Calculated properties

At the DFT-PBEsol level, the (001) surface of Ti8ZnSb2 (C2/m) (12.7 Å film) shows a surface formation energy of 1.57 J/m^2.
At the MACE-MPA-0 (machine-learned potential) level, a (100)-oriented tetragonal SrYGa₄ surface (I4̄m2, #119) (8.4-Å-thick slab) shows a surface formation energy of 0.93 J/m^2.
At the DFT-HSE06 level, the (11-20) surface of BaCaAu2As2 (P-3m1) (4.5 Å film) (remark: doubtful: it includes the strain energy of another functional's geometry) shows a surface formation energy of 0.76 J/m^2.
According to r²SCAN+rVV10, the (10-11) surface of V4Cr (R-3m) (13.8 Å film) has a surface formation energy of 3.36 J/m^2.
According to DFT-r2SCAN, a (100)-oriented orthorhombic Al₅P₂Sb₃ surface (Imm2, #44) (6.2-Å-thick slab) has a surface formation energy of 0.76 J/m^2.
At the WC level, the (010) surface of MgNi5 (Cmmm) (10.7 Å film) (remark: doubtful: it includes the strain energy of another functional's geometry) shows a surface formation energy of 3.01 J/m^2.
At the PET-OMAD-S (machine-learned potential) level, a (112̄0)-oriented rhombohedral RuPt₂Au surface (R3̄m, #166) (4.1-Å-thick slab) shows a surface formation energy of 2.18 J/m^2.
At the PET-OMat-S (machine-learned potential) level, the (100) surface of RbNa2Bi (Pmmn) (10.9 Å film) shows a surface formation energy of 0.26 J/m^2.
At the DFT-HSE06 level, a (100)-oriented orthorhombic Fe₃Al₂ surface (Fdd2, #43) (4.3-Å-thick slab) (remark: doubtful: it includes the strain energy of another functional's geometry) shows a surface formation energy of 1.56 J/m^2.
At the DFT-r2SCAN level, a (010)-oriented orthorhombic RuCrO₄ surface (Cmmm, #65) (9.6-Å-thick slab) (remark: doubtful) shows a surface formation energy of 0.78 J/m^2.
According to SOGGA, the (110) surface of HfAuAg (P4/mmm) (5.0 Å film) (remark: doubtful: it includes the strain energy of another functional's geometry) has a surface formation energy of 1.45 J/m^2.
According to DFT-HSE06, a (001)-oriented triclinic CrAu₈Ag₂ surface (P1̄, #2) (7.6-Å-thick slab) (remark: not the ground state; doubtful: it includes the strain energy of another functional's geometry) has a surface formation energy of 1.03 J/m^2.
According to DFT-PBEsol, a (101̄0)-oriented rhombohedral CaScSe₂ surface (R3̄m, #166) (5.7-Å-thick slab) has a surface formation energy of 1.11 J/m^2.
At the PET-MAD-S 1.6 (machine-learned potential) level, a (010)-oriented monoclinic Cd₃Hg₂Se₂Te₃ surface (Cm, #8) (9.0-Å-thick slab) shows a surface formation energy of 0.24 J/m^2.
According to vdW-DF-cx, a (110)-oriented tetragonal Sc₃Ru₂Ni surface (P4/mmm, #123) (6.7-Å-thick slab) (remark: doubtful: it includes the strain energy of another functional's geometry) has a surface formation energy of 2.20 J/m^2.
According to DFT-PBEsol, a (110)-oriented cubic CuAlGe surface (F4̄3m, #216) (8.1-Å-thick slab) has a surface formation energy of 1.07 J/m^2.
According to DFT-PBEsol, a (110)-oriented monoclinic Ti₈N₃O₂ surface (C2/m, #12) (5.0-Å-thick slab) has a surface formation energy of 2.23 J/m^2.
At the DFT-HSE06 level, a (112̄0)-oriented trigonal HfTi₃As₂P₂ surface (P3m1, #156) (5.3-Å-thick slab) (remark: doubtful: it includes the strain energy of another functional's geometry) shows a surface formation energy of 1.71 J/m^2.
According to MACE-MPA-0 (machine-learned potential), a (101̄0)-oriented rhombohedral sodium azide surface (10.5-Å-thick slab) has a surface formation energy of 0.46 J/m^2.
At the MS-B86bl level, a (100)-oriented tetragonal Pt₂AuGa₂ surface (P4/mbm, #127) (14.8-Å-thick slab) (remark: doubtful: it includes the strain energy of another functional's geometry) shows a surface formation energy of 1.33 J/m^2.
According to r²SCAN+D4, a (001)-oriented orthorhombic BiAlO₃ surface (Pcca, #54) (4.9-Å-thick slab) has a surface formation energy of 1.22 J/m^2.
At the BEEF-vdW level, a (101̄0)-oriented rhombohedral MgCu₅ surface (R32, #155) (6.5-Å-thick slab) (remark: doubtful: it includes the strain energy of another functional's geometry) shows a surface formation energy of 1.32 J/m^2.
According to DFT-r2SCAN, a (010)-oriented orthorhombic Sr₂PdNiAs₄ surface (Amm2, #38) (11.1-Å-thick slab) has a surface formation energy of 0.89 J/m^2.
According to vdW-DF-C09, a (101̄0)-oriented hexagonal Y₂RhGa₃ surface (P6₃/mmc, #194) (4.7-Å-thick slab) (remark: doubtful: it includes the strain energy of another functional's geometry) has a surface formation energy of 1.50 J/m^2.
At the DFT (LDA) level, the (110) surface of Ag7Al3 (Pmm2) (7.1 Å film) (remark: doubtful: it includes the strain energy of another functional's geometry) shows a surface formation energy of 1.15 J/m^2.
At the DFT-PBEsol level, a (001)-oriented triclinic Mg₂CuAs₂O₈ surface (P1̄, #2) (18.6-Å-thick slab) shows a surface formation energy of 0.46 J/m^2.
According to PET-OMat-S (machine-learned potential), a (101̄1)-oriented rhombohedral Pd₆AuIn₈ surface (R3̄, #148) (12.5-Å-thick slab) has a surface formation energy of 0.83 J/m^2.
According to PET-OMAD-S (machine-learned potential), a (101̄1)-oriented trigonal Zn₂InSb₂ surface (P3̄m1, #164) (13.4-Å-thick slab) has a surface formation energy of 0.33 J/m^2.
According to DFT-PBEsol, a (100)-oriented tetragonal RbMgBi surface (P4/nmm, #129) (12.4-Å-thick slab) has a surface formation energy of 0.40 J/m^2.
At the HSEsol level, a (101̄0)-oriented trigonal Sc₃Ru₂Ir surface (P3̄m1, #164) (11.7-Å-thick slab) (remark: doubtful: it includes the strain energy of another functional's geometry) shows a surface formation energy of 2.48 J/m^2.
According to DFT-r2SCAN, a (110)-oriented tetragonal Zr₂TaFe surface (P4mm, #99) (6.6-Å-thick slab) has a surface formation energy of 1.88 J/m^2.
According to HSE03, a (110)-oriented orthorhombic Ag₃SiTe₄ surface (Pmn2₁, #31) (11.3-Å-thick slab) (remark: doubtful: it includes the strain energy of another functional's geometry) has a surface formation energy of 0.14 J/m^2.